DFT results

formula & method & remark & result \\
\hline
tetragonal InGaP$_{2}$(112) [zincblende (110)]/cubic AlAs(110) heterojunction & r2SCAN+rVV10 with dielectric-dependent hybrid r2SCAN band edges & not checked against measurements & VBM of InGaP$_{2}$ relative to AlAs 0.27 eV; CBM of InGaP$_{2}$ relative to AlAs -0.07 eV \\
zircon-type HfSiO$_{4}$(101)/tetragonal AlInP$_{2}$(112) [zincblende (110)] heterojunction & r2SCAN+rVV10 with HSE06 band edges & - & VBM of HfSiO$_{4}$ relative to AlInP$_{2}$ -2.73 eV; CBM of HfSiO$_{4}$ relative to AlInP$_{2}$ 2.37 eV \\
I-42d ZnGeP2(110) on I-42d CuAlSe2(110) & r2SCAN+rVV10 & not checked against measurements & VBM of ZnGeP$_{2}$ relative to CuAlSe$_{2}$ -0.06 eV; CBM of ZnGeP$_{2}$ relative to CuAlSe$_{2}$ -0.18 eV \\
α-Li$_{2}$O(111)/zircon-type NbBO$_{4}$(100) heterojunction & r2SCAN+rVV10 with HSE06 band edges & - & VBM of Li$_{2}$O relative to NbBO$_{4}$ -0.52 eV; CBM of Li$_{2}$O relative to NbBO$_{4}$ 1.84 eV \\
cubic ScNiBi(110)/monoclinic As$_{2}$Se$_{3}$(010) heterojunction & r2SCAN+rVV10 with HSE06 band edges & - & VBM of ScNiBi relative to As$_{2}$Se$_{3}$ 1.26 eV; CBM of ScNiBi relative to As$_{2}$Se$_{3}$ -0.50 eV \\
cubic Sc$_{4}$C$_{3}$(100)/tetragonal Zr$_{3}$GeO$_{8}$(001) heterojunction & r2SCAN+rVV10 with HSE06 band edges & - & VBM of Sc$_{4}$C$_{3}$ relative to Zr$_{3}$GeO$_{8}$ 4.00 eV; CBM of Sc$_{4}$C$_{3}$ relative to Zr$_{3}$GeO$_{8}$ -0.74 eV \\
hexagonal MoTe$_{2}$(0001)/hexagonal LiO(0001) heterojunction & r2SCAN+rVV10 with HSE06 band edges & - & VBM of MoTe$_{2}$ relative to LiO 0.06 eV; CBM of MoTe$_{2}$ relative to LiO -3.09 eV \\
cubic TlBr(110)/SiO$_{2}$(100) [P4$_{1}$2$_{1}$2] heterojunction & r2SCAN+rVV10 with HSE06 band edges & - & VBM of TlBr relative to SiO$_{2}$ 2.79 eV; CBM of TlBr relative to SiO$_{2}$ -2.91 eV \\
P63/mmc Li3P(0001) on R-3m Cs2O(0001) & r2SCAN+rVV10 with HSE06 band edges & - & VBM of Li$_{3}$P relative to Cs$_{2}$O -0.62 eV; CBM of Li$_{3}$P relative to Cs$_{2}$O -1.60 eV \\
orthorhombic ScAlN$_{2}$(100) [wurtzite (11-20)]/wurtzite-stannite Cu$_{2}$ZnSiS$_{4}$(110) heterojunction & r2SCAN+rVV10 with HSE06 band edges & - & VBM of ScAlN$_{2}$ relative to Cu$_{2}$ZnSiS$_{4}$ -0.14 eV; CBM of ScAlN$_{2}$ relative to Cu$_{2}$ZnSiS$_{4}$ 1.37 eV \\
hexagonal GaN(10-10)/6H SiC(0001)A heterojunction, lattice match 2 & r2SCAN+rVV10 with dielectric-dependent hybrid r2SCAN band edges & this method missed its lab check & VBM of GaN relative to SiC -0.94 eV; CBM of GaN relative to SiC -0.52 eV \\
orthorhombic AlInN$_{2}$(010) [wurtzite (10-10)]/rhombohedral AgScO$_{2}$(0001) heterojunction & r2SCAN+rVV10 with HSE06 band edges & - & VBM of AlInN$_{2}$ relative to AgScO$_{2}$ -0.56 eV; CBM of AlInN$_{2}$ relative to AgScO$_{2}$ -1.57 eV \\